ZrSiC2 in P-6m2; LDA; volume 12.9 A^3/atom